formula & space group & case & method & remark & result \\
\hline
Al₅Co & No. 164 & germanium-for-aluminum substitution (site 2 of 3), 1 in 20 & TM & doubtful: it includes the strain energy of another functional's geometry & substitution energy 0.19 eV \\
CuMoTi₂ & No. 225 & - & WC & - & average DOS within approximately ±0.2 eV of the Fermi level 0.813 states/eV per atom; mean magnitude of the group velocity on the Fermi surface 3.406 10⁵ m/s \\
Cr2Rh3Zn & P4/mmm & - & DFT-r2SCAN & - & mean atomic volume 13.5 Å^3/atom \\
Ta₃Ti₃Ge₄ & No. 5 & - & r²SCAN+SOC & - & average DOS within approximately ±0.4 eV of the Fermi level 0.357 states/eV per atom \\
Pt4NiAu & P4/mmm & - & WC & doubtful & magnetic moment 0.27 μB per atom \\
In₅S₈ & No. 119 & aluminum-for-indium substitution (4-fold site), 1 in 10 & DFT-HSE06 & - & average DOS within approximately ±0.4 eV of the Fermi level 0.596 states/eV per atom \\
Al₃Ga₄ScN₈ & No. 8 & neutral vacancy on the gallium sublattice (site 4 of 4), 32-atom cell & DFT-HSE06 & doubtful & calculated energy gap between occupied and unoccupied states 0.398 eV \\
TaMoN & P4/nmm & (101) surface, 8.6 Å film & DFT-PBEsol & - & average DOS within approximately ±0.2 eV of the Fermi level 0.572 states/eV per atom \\
TaNb2W2Mo & Cmmm & (010) surface, 11.4 Å film & DFT-r2SCAN & - & average DOS within approximately ±0.2 eV of the Fermi level 0.782 states/eV per atom \\
AlCaSi & No. 109 & antimony-for-silicon substitution, 1 in 10 & DFT-r2SCAN & - & substitution energy -0.18 eV \\
SnZrSe₄ & - & neutral vacancy on the selenium sublattice (site 1 of 3) in a sheet, 36-atom cell & DFT-r2SCAN & doubtful & electron work function 5.12 eV \\
Sc₅As₄Se (110) surface & No. 87 & 12.1 Å film & r²SCAN+D3(BJ)-ATM & - & surface formation energy 1.40 J/m2 \\
ordered In₀.₅Ga₀.₅P & No. 156 & neutral vacancy on the indium sublattice, 36-atom cell & DFT (LDA) & doubtful & net magnetic moment of the simulation cell (spin only) 0.247 μ_B; largest single-site spin moment (m_max) 0.048 μ_B \\
MgLaRu2Ge2 & P4mm & Ni substituting for Ru, 1 in 8 & PET-OMat-S (machine-learned potential) & - & substitution energy 0.22 eV \\
Fe₂Mn₅ & No. 15 & - & MEAM (force field) & - & Voigt–Reuss–Hill shear modulus 37.27 GPa; modulus of elasticity (Hill average) 102.9 GPa; isotropic Poisson ratio (VRH) 0.380; polycrystalline longitudinal sound velocity 5.072 km s⁻¹; polycrystalline transverse sound velocity 2.230 km s⁻¹; Debye temperature from elastic constants 325.3 K \\
Pt4InP & P4/mmm & neutral Pt vacancy, 24-atom cell, from the pure elements & MACE-MPA-0 (machine-learned potential) & - & formation energy E_f 0.92 eV \\
MoZrGe (100) surface & No. 62 & 10.5 Å film & DFT-r2SCAN & - & surface formation energy 2.79 J/m2 \\
Zn₂Ca₂AsPH₂ & No. 8 & - & PET-OMat-S (machine-learned potential) & - & formation enthalpy -0.69 eV atom⁻¹ \\
SnK₂SeTe & No. 2 & phosphorus-for-selenium substitution, 1 in 6 & DFT-r2SCAN & - & lattice parameter along the a axis 4.420 Å; b-axis lattice constant 9.199 Å; cell length c 9.823 Å; mean dopant–nearest-neighbour distance 2.381 Å; relative change in mean atomic volume -0.983 % \\
ZrRhSn & P-62c & Pb substituting for Sn, 1 in 12 & DFT-PBEsol & - & substitution energy 0.97 eV \\
Ga₄NAs₃ & No. 6 & - & DFT-r2SCAN & - & lattice parameter along the a axis 6.228 Å; b-axis lattice constant 3.796 Å; cell length c 6.594 Å \\
Cs₂AsPS₆ & No. 44 & - & DFT-r2SCAN & - & electron effective mass m* 1.03 m_0 \\
YBiO2I2 & P4mm & sheet, 1 layer & MACE-MPA-0+D3(BJ) (machine-learned potential) & - & cleavage energy Ecl 0.31 J/m2 \\
Ge₂TeS₂ & No. 9 & neutral vacancy on the tellurium sublattice, 30-atom cell & DFT-HSE06 & - & mean outward NN displacement Δr around the defect -0.407 Å; largest displacement magnitude among host-lattice atoms 1.526 Å \\
ordered W₀.₅Mo₀.₅Pt₂ & No. 123 & - & PET-OMAD-S (machine-learned potential) & - & bulk modulus B0 271 GPa \\
Nb₂MnBa₃O₉ & No. 164 & neutral vacancy on the oxygen sublattice (next to 2 Nb), 30-atom cell & DFT-HSE06 & doubtful: the moment doesn't fit the electron count, so bands are partly filled on this k-mesh & calculated largest energy gap near the Fermi level 0.640 eV; calculated energy gap between occupied and unoccupied states 0.000 eV; net magnetic moment of the simulation cell (spin only) 8.5 μ_B; largest single-site spin moment (m_max) 4.513 μ_B \\
NiRhMo₂ (110) surface & No. 47 & 4.4 Å film & TASK & - & electron work function 4.37 eV \\
Cu₃MnO₄ & No. 69 & - & rMS-RPBEl & - & calculated VBM–CBM gap 0.00 eV \\
MnFe2Si & Fm-3m & Be substituting for Fe, 25% Be & DFT-PBEsol & - & mean distance between the dopant and its 8 nearest neighbours 2.369 Å; relative change in mean atomic volume -1.458 % \\
Sn3GeSi2 & Cm & - & r²SCANh+SOC & - & calculated largest energy gap near the Fermi level 0.649 eV; calculated energy gap between occupied and unoccupied states 0.649 eV \\
ScNaK₂F₆ & - & (100) film, about 12 Å thick, with Br for the outermost F & N12 & - & ionisation energy 6.94 eV \\
SnGe3Se3Te & R3m & (11-20) surface, 10.1 Å film & DFT (LDA) & - & ionisation energy 5.04 eV \\